Computed values

Ir2SbAsTe2 (Pm) | DFT-HSE06 (remark: doubtful) | calculated band gap: 0.34 eV
PbHg4Te5 (Imm2) | DFT-HSE06 | density: 7.259 g/cm³ | mean distance to the nearest neighbour: 2.867 Å | lattice constant a: 4.672 Å | lattice constant b: 24.23 Å | lattice constant c: 6.659 Å | mean distance from the Te site to its 4 nearest neighbours: 2.911 Å
ordered ReS1.25Se0.75 (P3m1) | DFT (LDA) | density of states within about 0.4 eV of the Fermi level: 0.951 states/eV per atom
ordered Al0.25In0.75OF (P3m1) | SevenNet-0 (machine-learned potential) | bulk modulus: 108 GPa
KBa2O6I (Fm-3m) | DFT-PBEsol | calculated smallest direct gap: 3.070 eV
CsK2Ac3Te6 (C2/m) | DFT-r2SCAN | density: 5.245 g/cm³ | mean distance to the nearest neighbour: 3.421 Å | lattice constant a: 8.449 Å | lattice constant b: 14.63 Å | lattice constant c: 8.948 Å | β of the conventional cell: 108.4 °
SrMgS2 (P4/mmm) | PET-OMAD-S (machine-learned potential) | formation energy: -1.68 eV per atom
La2Ni3Si (P-6m2) | DFT-r2SCAN | formation energy: -0.49 eV per atom